Compound; Symmetry; Case; Method; Remark; E_surf [J/m2]
Mn5GaN2; Cmmm; (100) surface; r²SCAN; -; 1.08
Ga8As7P; F-43m; (331) surface; r²SCAN; may be polar; 0.93
Ba3PbZrO7; I4mm; (110) surface; r²SCAN; -; 0.98
ZrTa₂N(001) surface; P4/nmm, #129; -; r²SCAN; -; 1.90
AgHgVO₄(110) surface; Fdd2, #43; -; r²SCAN; -; 0.62
AlSCl(0001) surface; P3̄m1, #164; -; r2SCAN+rVV10; -; 0.10
Mg2V4B9; R-3m; (0001) surface; r²SCAN; -; 0.56
Zn₂Mo₃O₈(101̄2) surface; P6₃mc, #186; -; r2SCAN+U; may be polar; 1.41
nickel monoboride(110) surface; P4₂/nmc, #137; no spin; r²SCAN; -; 1.67
sodium calcium orthosilicate(110) surface; P2₁3, #198; -; r²SCAN; perhaps lowered by a distortion; 0.67
TmRhGe(301) surface; Pnma, #62; -; r²SCAN; -; 1.64
LiTi4S8; F-43m; (100) surface; r²SCAN; -; 0.33
Sc₂CuAs(111) surface; Cmcm, #63; -; r²SCAN; -; 0.93
Pt3B; P6322; (10-10) surface; RPBE; -; 1.23
W₂FeNiB₂(011) surface; Pmn2₁, #31; -; r²SCAN; -; 3.36
Re₇MnB₁₆(112̄2) surface; P6̄m2, #187; -; r²SCAN; -; 3.89
ordered Zr₀.₅Ti₀.₅Zn₂(331) surface; F4̄3m, #216; -; r²SCAN; -; 1.84
Cu₇Au₅(001) surface; C2/m, #12; -; r²SCAN; -; 1.08
La₁₅TcO₁₆Se₄S₈(001) surface; Pmm2, #25; -; r²SCAN; -; 0.77
BaHfW₂O₆(100) surface; Amm2, #38; -; r²SCAN; may be polar; 1.33
TaGa₂(151) surface; Cmcm, #63; -; r²SCAN; -; 1.73
Zr₈O₃N₉(101̄1) surface; R3̄, #148; -; r²SCAN; -; 1.29
Ni₃Ga₂GeSi₃(010) surface; Pmmn, #59; no spin; r²SCAN; -; 1.38
ordered ZnBe₄Se₃.₅S₁.₅(123̄) surface; P1, #1; -; r2SCAN+rVV10; -; 0.70